DFT results

Calculations on the (11-20) facet of ordered Hg0.8Zn0.2Se in R3m, rhombohedral (6.4 Å film) with PBEsol yield a γ_surf of 0.23 J/m².
Calculations on the (010) facet of Al6CuNi5 in Cmmm, orthorhombic (18.3 Å film) with EAM (force field) yield a γ_surf of 1.19 J/m².
With PBE, we obtain for the (110) facet of SnHfS4 in Imma, orthorhombic (5.2 Å film) a γ_surf of 0.33 J/m².
With PBE, we obtain for the (110) facet of fluorite-type CuAl2 in Fm-3m, cubic (10.2 Å film) a γ_surf of 1.22 J/m².